Computed values

When monoclinic In2Ga2PSb3 [Cm, No. 8] (pressurized to 4.5 GPa) is calculated with PBEsol (remark: without LO-TO splitting), the highest phonon wavenumber at q = 0 (without LO–TO splitting) is 364 1/cm.
When Ti3Mo3Si4 [Amm2] is calculated with PET-OMAD-S (machine-learned potential) (remark: without LO-TO splitting), the highest phonon wavenumber at q = 0 (without LO–TO splitting) is 476 1/cm.
When trigonal Nb4ZrS9Te [P3m1, No. 156] is calculated with r2SCAN+D3(BJ) (remark: without LO-TO splitting), the highest phonon wavenumber at q = 0 (without LO–TO splitting) is 394 1/cm.
We ran MACE-MPA-0 (machine-learned potential) on orthorhombic AcLuS3 [Cmcm, No. 63] (remark: without LO-TO splitting) and found that its highest phonon wavenumber at q = 0 (without LO–TO splitting) is 345 1/cm.